DFT results

Within r²SCAN+rVV10, a single Mo adatom on Mo(110) under 1.5% of biaxial tension is found to have a distance to the nearest Mo atom (at its lowest site) of 2.39 Å, a height above the clean surface's outermost atom (at its lowest site) of 1.78 Å, a Bader charge (at its lowest site) of -0.13 e and a magnitude of its Hirshfeld spin moment (at its lowest site) of 0.00 μB.
Within r²SCAN on HSE06 geometries, C on Si's site next to F on O's site in alpha-quartz SiO2 (space group P3221) (charge 0, spin 1/2, about C1 symmetry, nucleus: O with 1 C at 1.36 Å and 1 Si at 1.64 Å, 1.36 Å from the atom with the most spin) is found to have a quadrupole coupling eQVzz/h of ¹⁷O of -9.15 MHz and a net spin on the atom (in its Voronoi cell) of 0.088 electrons.
the unimolecular decomposition of the free NHBr2 cation to H + NBr2⁺ was studied in ωB97M-V//ωB97X-D3(BJ) (remark: not checked against measurements), where its dissociation energy at 0 K equals 3.99 eV.
Within r²SCAN+rVV10 with HSE06 band edges, a Cl_S center in molybdenite (molybdenum disulfide) (space group P6_3/mmc) (remark: this method missed its lab check) is found to have a transition level above valence band (+1/0) of 0.99 eV and a transition level below conduction band (+1/0) of 0.49 eV.
Within r²SCAN on r²SCAN+rVV10 geometries, a vacuum-separated ZrO2 (010) slab containing 6 cation layers and constructed from the monoclinic structure (space group P21/c) (with 1 NH3 taken up on each face per 27 Å² cell) (remark: not checked against measurements) is found to have a surface energy (mean of both faces, relative to the crystal and free NH3 at 0 K) of 1.0 J/m², an energy relative to the bulk monoclinic (P21/c) phase and free NH3 at 0 K of 280.4 meV per cation and an energy change from the bare film (per NH3 taken up, negative if favorable) of -0.639 eV.
Within RPBE//r²SCAN+rVV10, the etch step Cl2(g) → 2 Cl (each on 4 Cu) (Cl2 breaking its Cl-Cl bond) on clean Cu(100) (1.01 nm² cell) (remark: not checked against measurements) is found to have a reaction energy (from the separated reactants to the product) of -3.41 eV.
a regular Si-O bond near the interface of SiO2 on the polar faces of 4H-SiC (0.1 Å into the amorphous SiO2 from interface 1, the Si face, (0001), of 4H-SiC against SiO2, total charge 0, reaction: Si-O + H2 → Si-H + H-O) was studied in HISS + transition-state theory with a kT/h prefactor (remark: one path at one site in one model; not checked against measurements), where its log10 of the zero-point-corrected reverse rate per second (at 125 °C) equals 3.4 and its log10 of the zero-point-corrected reverse rate per second (at 400 °C) equals 7.5.
The reaction Si-N + H2S → Si-SH + H-N of one molecule with one Si-N bond in hydrogenated amorphous silicon carbonitride (SiCN:H) with 39% H (modelled as Si36N22C28H54) (lowest found in a search over such bonds) was studied in r²SCAN+rVV10 (remark: barely checked against measurements; the glass is a bond-switching model; probably about 0.2 eV too low, to judge by coupled cluster on molecules; not counting bonds whose product is barely a minimum; the attacked bond doesn't fully break; a higher saddle may lie on the way), where its transition-state energy (relative to the free gas and the empty glass) equals 0.13 eV.
the aqueous cleavage of the Ge-F bond of [GeF5-F]²⁻ by acid hydrolysis with H3O⁺ (3 further explicit waters, etchant at 1 mol/L, dissociative path) was studied in LC-ωPBE-D3(BJ)/SMD//B3LYP-D4 (remark: this method missed its lab check), where its Gibbs energy of the reactant complex relative to the separated reactants (25 °C) equals 8.3 kJ/mol, its Gibbs energy of the first transition state relative to the separated reactants (Ge-F breaks and H transfer, 25 °C) equals 70.0 kJ/mol, its Gibbs energy of the intermediate relative to the separated reactants (with the bond broken and nothing in its place, 25 °C) equals 64.1 kJ/mol, its Gibbs energy of the second transition state relative to the separated reactants (Ge-O forms, 25 °C) equals 71.0 kJ/mol and its Gibbs energy of the product complex relative to the separated reactants (25 °C) equals 16.8 kJ/mol.
The reaction Y-O + H2O → Y-OH + H-O of one molecule with one Y-O bond in amorphous Y2Si2O7 (at one 2.19 Å bond picked as typical, with the attacked Y bonded to 7 O, and the leaving O to 1 Si and 2 Y at angles of 108° and 141° to the bond) was studied in rev-vdW-DF2 on r²SCAN+rVV10 geometries (remark: the same calculation in r2SCAN+rVV10 missed its lab check on reaction energies; a learned potential made the glass; other bonds change too; the search is unsure in glasses with a metal; the attacked bond doesn't fully break), where its reaction energy (from the free gas and the empty glass, negative if favourable) equals 0.43 eV.
solid Sn(tBu)2(S2CNMe2)Cl (molecular crystal, space group P21/c, 4 formula units per primitive cell, an ordered model of a disordered crystal) was studied in r²SCAN-D4//rev-vdW-DF2 (remark: the same calculation in rev-vdW-DF2 missed its lab check on differences between like compounds), where its static sublimation energy (no vibrations) equals 120.9 kJ/mol, its sublimation enthalpy at 298 K (estimated as the static energy minus 2RT) equals 116.0 kJ/mol and its D4 dispersion part of the static sublimation energy equals 71.1 kJ/mol.
Within HSE06, H_i in a-Ga-Zn-O (Ga:Zn = 2:1) (mean over sites) (remark: a learned potential made the glass; not checked against measurements; the RPA puts such levels lower in energy) is found to have a transition level below conduction band (+1/-1) of -0.17 eV, a transition level below conduction band (+1/-1, after any downhill hop at each charge) of -0.19 eV and a transition level below conduction band (+1/-1, counting only the hydride at -1) of -0.28 eV.
A Ga atom (bonded to 4 O; 3.10 Å from the defect) at an O vacancy holding one H (charge -1; as H on metal; the missing O was bonded to 1 In and 2 Zn; nearest metals Zn at 1.6 Å, Zn at 1.9 Å, In at 2.0 Å, Zn at 3.0 Å and Zn at 3.1 Å) in amorphous mixed oxide of indium, gallium and zinc in the atomic proportions 1:1:2 was studied in r2SCAN (remark: such values missed their lab check; a learned potential made the glass; it may ionize in a larger cell; metals trap two of the electrons, and in HSE06 such forms are almost never as stable as charge +1), where its quadrupole coupling C_Q of ⁷¹Ga equals 12.9 MHz and its field-gradient asymmetry η equals 0.52.
Within ωB97X-D3(BJ), gaseous SiMe(NCO)⁻ (doublet, anion of: (isocyanato)(methyl)silicon) is found to have a Hirshfeld charge on the Si atom of -0.25 e, a Hirshfeld charge on the methyl ligand of -0.27 e, a Hirshfeld charge on the isocyanato ligand of -0.48 e, a Hirshfeld spin population on the Si atom of 0.79, a Hirshfeld spin population on the methyl ligand of 0.10 and a Hirshfeld spin population on the isocyanato ligand of 0.12.
Sr-doped rock-salt MgO (2 Sr replacing Mg in 16 formula units) (one quasi-random cell, stress-free, space group Fmmm, pseudocubic axes a ≤ b ≤ c) was studied in LDA (remark: the same calculation in PBEsol on the r2SCAN+rVV10 structure missed its lab check), where its optical permittivity along a equals 3.35, its optical permittivity along b equals 3.35 and its optical permittivity along c equals 3.35.
Within rev-vdW-DF2//r²SCAN+rVV10, the reaction O-H* + Hf(NEtMe)4 → O-Hf(NEtMe)3* + HNEtMe (Hf(NEtMe)4 = tetrakis(ethylmethylamido)hafnium) at a full inhibitor layer of bis(dimethylamino)dimethylsilane (bound by SiMe2(NMe2)2 + H* → SiC4H12N* + C2H7N; 1.7 per nm²), less one molecule per cell, on a-HfO2 (6.7 OH/nm²) (1.19 nm² cell) (remark: not checked against measurements; one patch of a glass that a learned potential made; other bonds change too) is found to have a transition-state energy (relative to the separated reactants) of -1.06 eV, a shift of the transition-state energy by the inhibitor (inhibited less uninhibited surface, each at its best site) of 0.70 eV, a reaction energy (from the separated reactants to the adsorbed products) of -1.08 eV and a reaction energy (from the separated reactants to the separated products) of -2.14 eV.
Within harmonic transition-state theory on RPBE//rev-vdW-DF2, the reaction CH3CH(CH3)NCCHN* → CH3C(CH3)NCCHN* + H* on Co/Si-terminated CoSi(100) is found to have a log10 of the forward rate constant in s⁻¹ (200 °C) of 1.2, a log10 of the forward rate constant in s⁻¹ (300 °C) of 3.2, a log10 of the forward rate constant in s⁻¹ (400 °C) of 4.6 and a log10 of the backward rate constant in s⁻¹ (300 °C, per site at unit coverages) of 8.5.
ZrO2:Y (Pca2₁, 6.25% cation-site substitution, 1.56% of O sites vacant for charge balance) ((111) film at -2% biaxial strain, one quasi-random Zr30Y2O63 cell, single domain, axis 1 the long one and 3 along the polarization as counted from fluorite) was studied in r2SCAN (remark: not checked against measurements), where its elastic constant C44 equals 81 GPa, its elastic constant C55 equals 78 GPa and its elastic constant C66 equals 114 GPa.
the gas-phase reaction GaMe2(vinyl) → GaMe2 + vinyl was studied in a collision-limit estimate on CCSD(T)//PBE0-D3(BJ) (remark: not checked against measurements), where its log10 of an upper bound on the high-pressure rate constant in s⁻¹ (200 °C) equals -20.8, its log10 of an upper bound on the high-pressure rate constant in s⁻¹ (300 °C) equals -13.9 and its log10 of an upper bound on the high-pressure rate constant in s⁻¹ (400 °C) equals -9.1.
Within PBE0-D3(BJ), the gas-phase reaction GeMe3(NC4H8) → GeMe3 + NC4H8 (NC4H8: pyrrolidino) (remark: not checked against measurements) is found to have a bond dissociation enthalpy at 298 K of 295.6 kJ/mol and a reaction entropy at 298 K and 1 bar of 184 J/(mol K).
Within HSE06 on r²SCAN geometries, an O atom (bonded to 1 In and 2 Zn at 1.91 to 2.09 Å) in underdense amorphous InGaZnO4 of density 4.75 g/cm³ (defect-free, quenched sample 2) (remark: such values missed their lab check; a learned potential made the glass) is found to have a quadrupole coupling C_Q of ¹⁷O of 5.33 MHz.
Within scalar-relativistic Hartree-Fock, an isolated neutral Li–Br atom pair (lowest electronic state found, relative to the separate atoms) (remark: not checked against measurements) is found to have an interaction energy (0.35 Å apart) of 640.6 eV, an interaction energy (0.4 Å apart) of 473.9 eV, an interaction energy (0.45 Å apart) of 354.3 eV, an interaction energy (0.5 Å apart) of 265.6 eV, an interaction energy (0.6 Å apart) of 153.1 eV and an interaction energy (0.7 Å apart) of 93.17 eV.
Within r2SCAN, wurtzite AlN co-doped with Ca (8.33% of cation sites) and Zr (8.33% of cation sites) ((0001) film at 0% biaxial strain, one quasi-random Al40Ca4Zr4N48 cell) (remark: the same calculation in r2SCAN+rVV10 missed its lab check) is found to have an electromechanical coupling kt² of 8.9 %.
freestanding monolayer 2H-WS2 with N2 at the S site was studied in HSE06 (remark: the same atoms are lower as another defect; such values missed their lab check), where its transition level above valence band (+1/0) equals 0.17 eV, its transition level below conduction band (+1/0) equals 2.19 eV and its transition level relative to the vacuum level (+1/0) equals -5.94 eV.
Co_4 on clean MgO(100) (unreacted with the surface) was studied in rev-vdW-DF2 (remark: the same calculation in r2SCAN+rVV10 missed its lab check; the flat form isn't level), where its energy of the heaped or upright form less the flat-lying form equals -0.57 eV.
A Zn atom (bonded to 4 O at 1.96 to 2.09 Å; 6.6 Å into the amorphous InGaZn4O7 from the interface) in a stack of all-amorphous Al2O3-on-InGaZn4O7 stack was studied in PBEsol ΔSCF on HSE06 geometries (remark: atoms' shifts narrowly missed their lab check; one small model of the interface), where its core-level Zn 2p binding-energy shift (relative to the mean line inside the amorphous InGaZn4O7) equals -0.04 eV, its initial-state part of the Zn 2p shift (relative to the mean line inside the amorphous InGaZn4O7) equals -0.05 eV and its final-state (screening) part of the Zn 2p shift (relative to the mean line inside the amorphous InGaZn4O7) equals 0.01 eV.
cyclo[CH(CH3)CH2CH2CH2CH2] adsorbed on Si-terminated ZrSi2(021) (axes c < a < b) was studied in RPBE//rev-vdW-DF2 (remark: the same calculation in rev-vdW-DF2 missed its lab check), where its adsorption energy (negative if bound) equals 0.28 eV and its formation energy (against CH4(g) and H2(g)) equals 5.13 eV.
Within ωB97M-V//ωB97X-D3(BJ), RuF3 → RuF2 + F (gas phase) (remark: not checked against measurements) is found to have a bond dissociation energy at 0 K of 3.19 eV.
the gas-phase dissociation InCl(NEtMe) → In(NEtMe) + Cl was studied in PBE0-D3(BJ)//ωB97X-D3(BJ) (remark: not checked against measurements), where its bond dissociation energy at 0 K equals 2.52 eV.
Within CCSD(T)//PBE0-D3(BJ), the gas-phase reaction SiPh(OMe)3 → SiHPh(OMe)2 + HCHO (remark: not checked against measurements) is found to have a reaction enthalpy at 298 K of 204.8 kJ/mol.
Within r²SCAN + T-matrix and Boltzmann transport, a Nb_Ge center in zinc-blende Ge0.5Si0.5 (space group F-43m) (ordered model, charge +1, Nb relaxed off the site, no free-carrier scattering) (remark: this method missed its lab check on dopants that give free carriers; the real, disordered material conducts heat much less well) is found to have a threshold defect concentration (lowering the lattice thermal conductivity at 300 K by 10%) of 3.2e+18 cm⁻³ and a threshold defect concentration (lowering the lattice thermal conductivity at 300 K by 50%) of 4.2e+19 cm⁻³.
the reaction C2H6* → 2 CH3* on Al/Ir-terminated IrAl(110) was studied in harmonic transition-state theory on r²SCAN+rVV10//rev-vdW-DF2 (remark: the same calculation in rev-vdW-DF2 missed its lab check on barriers), where its log10 of the forward rate constant in s⁻¹ (200 °C) equals -18.9, its log10 of the forward rate constant in s⁻¹ (300 °C) equals -13.7, its log10 of the forward rate constant in s⁻¹ (400 °C) equals -10.0, its log10 of the backward rate constant in s⁻¹ (300 °C, per site at unit coverages) equals -11.5 and its log10 of the reaction probability per collision from the gas (300 °C) equals -25.4.